monoclinic Pd5Pt (space group C2/m, No. 12), neutral hydrogen interstitial (H_i), 36-atom cell
functional: BEEF-vdW
electronic density of states near the Fermi level (within about 0.4 eV): 1.677 states/eV per atom

RaSr2Cd6As6 (space group P-31m)
functional: HSE
calculated band gap: 0.80 eV

tetragonal ZnCuIr2 (space group P4mm, No. 99), (110)-oriented surface, 5.7 Å film
functional: LDA
vacuum work function: 4.86 eV

tetragonal Ga2Pt9Ta (space group P4/mmm, No. 123), neutral gallium vacancy defect (Vac_Ga), 24-atom cell, from the pure elements
functional: HSE
remark: doubtful: it includes the strain energy of another functional's geometry
E_form: 3.15 eV

rammelsbergite (nickel diarsenide) (space group Pnnm, No. 58), (100)-oriented surface, 4.7 Å film
functional: r²SCAN
⟨dNN⟩: 2.252 Å
slab thickness between the outermost nuclei: 4.139 Å
shortest interatomic distance: 2.238 Å

ruthenium metal
functional: GGA-PBEsol
electronic density of states near the Fermi level (within about 0.2 eV): 0.791 states/eV per atom
average band velocity magnitude at EF: 6.592 10⁵ m/s

rhombohedral ZrSnBr6 (space group R-3, No. 148), (11-20)-oriented surface, 6.8 Å film
functional: GGA-PBEsol
specific surface energy: 0.16 J m⁻²

orthorhombic InIr4Sr2Ge3 (space group C222, No. 21), substitutional copper on the germanium site (Cu_Ge) (4-fold site), 1 in 9
functional: r²SCAN
substitutional energy: 0.81 eV

monoclinic ordered Mg0.2Cd0.4Hg0.4Te (space group Cm, No. 8)
functional: GGA-PBEsol
calculated maximum gap around the Fermi energy: 0.339 eV
calculated HOMO-LUMO energy gap ΔEHL: 0.339 eV

orthorhombic BiAu2Ag2In2Sb (space group Amm2, No. 38)
functional: rMS-RPBEl
electronic density of states near the Fermi level (within about 0.4 eV): 0.388 states/eV per atom

tetragonal Mg2BaAs2 (space group I4/mmm, No. 139), (100)-oriented surface, 4.3 Å film
functional: GGA-PBEsol
calculated lowest direct bandgap: 1.127 eV

monoclinic ordered K2PtTe1.5Se0.5 (space group Cm, No. 8)
functional: GGA-PBEsol
remark: doubtful
electron band mass: 0.39 m_0

tetragonal zirconium dioxide
functional: BLYP
calculated maximum gap around the Fermi energy: 4.005 eV
calculated HOMO-LUMO energy gap ΔEHL: 4.005 eV
observed: band gap = 5.8 eV (tetragonal)

NaFeP (space group P4/nmm)
functional: PBEsol+DMFT
long-time d-shell moment in the paramagnet (maximum over sites): 0.225 μ_B
largest equal-time local magnetic moment of any d shell: 1.721 μ_B
quasiparticle mass renormalisation: 1.389

orthorhombic W6V5Ti (space group Immm, No. 71), (001)-oriented surface, 19.5 Å film
functional: GGA-PBEsol
vacuum work function: 4.91 eV

tetragonal Hf3Sb (space group I-4, No. 82)
functional: GGA-PBEsol
heat of formation: -0.42 eV atom⁻¹

KNaHg2Br6 (space group R-3)
functional: EV93
remark: doubtful
hole effective mass (harmonic mean over directions): 1.927 m_0

monoclinic MnCaF6 (space group C2/m, No. 12), (100)-oriented surface, 11.7 Å film
functional: HSEsol
remark: doubtful: it includes the strain energy of another functional's geometry
specific surface energy: 0.32 J m⁻²

tetragonal Sc3BC3 (space group P4/mmm, No. 123), neutral carbon vacancy defect (Vac_C) (next to 6 Sc), 28-atom cell
functional: HSE03
electronic density of states near the Fermi level (within about 0.4 eV): 0.247 states/eV per atom

tetragonal NiPdGe (space group P4/nmm, No. 129), substitutional tin on the germanium site (Sn_Ge), 1 in 8
functional: vdW-DF3-opt1
substitutional energy: 0.63 eV

hexagonal PtLa2Se (space group P63/mmc, No. 194)
functional: rev-vdW-DF2
electronic density of states near the Fermi level (within about 0.4 eV): 0.659 states/eV per atom

rhombohedral Al4CuNi2Co (space group R-3m, No. 166), substitutional palladium on the nickel site (Pd_Ni), 1 in 8
functional: GGA-PBEsol
electronic density of states near the Fermi level (within about 0.4 eV): 0.382 states/eV per atom

tetragonal GaCu4Ca2Si3 (space group P-4m2, No. 115), neutral calcium vacancy defect (Vac_Ca), 30-atom cell
functional: r²SCAN
average nearest-neighbor outward relaxation at the defect site: -0.018 Å
maximum host-atom displacement Δr_max: 0.041 Å

CaNi2Ga2 (space group P4/nmm), (100) surface, 4.1 Å film
functional: HSE
calculated band gap: 0.00 eV

hexagonal Al2Pt3 (space group P63/mmc, No. 194), (10-10)-oriented surface, 9.3 Å film
functional: r²SCAN
specific surface energy: 1.76 J m⁻²

tetragonal CuRuMo2 (space group P4mm, No. 99)
functional: HSE03
electronic density of states near the Fermi level (within about 0.4 eV): 0.733 states/eV per atom

rhombohedral WRaF6 (space group R-3m, No. 166), (11-20)-oriented surface, 3.8 Å film
functional: HSE
remark: doubtful
calculated band gap: 1.31 eV

ZnV2O4 (space group I41/amd), Co substituting for Zn, 1 in 4
functional: r²SCAN
remark: not the ground state
electronic density of states near the Fermi level (within about 0.4 eV): 0.468 states/eV per atom
near-EF spin polarization: 99.55 %
net spin magnetic moment per cell: 19 μ_B
largest on-site spin moment: 2.543 μ_B

tetragonal Al5RhCa (space group P4/mmm, No. 123), substitutional lead on the aluminum site (Pb_Al) (12-fold site), 1 in 20
functional: r2SCAN+SOC
remark: doubtful: it includes the strain energy of another functional's geometry
substitutional energy: 0.02 eV

tetragonal InBaP (space group P4/nmm, No. 129), (110)-oriented surface, 9.6 Å film
functional: HSE
electronic density of states near the Fermi level (within about 0.2 eV): 0.202 states/eV per atom

orthorhombic WZrGe (space group Pnma, No. 62), (001)-oriented surface, 12.4 Å film
functional: r²SCAN
calculated band gap: 0.00 eV

orthorhombic ordered CdS0.25Te0.75 (space group Pmm2, No. 25), substitutional bismuth on the tellurium site (Bi_Te) (site 2 of 2), 1 in 12
functional: r²SCAN
remark: doubtful
substitutional energy: 2.14 eV